Calculations on a (101̄0)-oriented film of Sc₃Ru₂NiSn₃ (about 13 Å thick (on the ordered crystal's own axes), with Lu for the outermost Sc) with HISS+SOC yield a calculated band gap of 0.00 eV. With vdW-DF2, we obtain for CsSrSbBr₆ [P312, no. 149] a calculated smallest direct gap of 3.101 eV. With optB86b-vdW, we obtain for Zn substituting for Co (site 1 of 4) in Fe3Co7 [P-6m2] (14.3% Zn) a density of states within about 0.4 eV of the Fermi level of 1.266 states/eV per atom, a spin polarisation near the Fermi level of -14.82 %, a net spin moment of the cell of 14.55 μB and a largest spin moment on one atom of 2.039 μB. With r2SCAN+D3(BJ), we obtain for a two-dimensional structure of At₂Br [C2, no. 5] (1 layer) an ionization energy of 6.07 eV.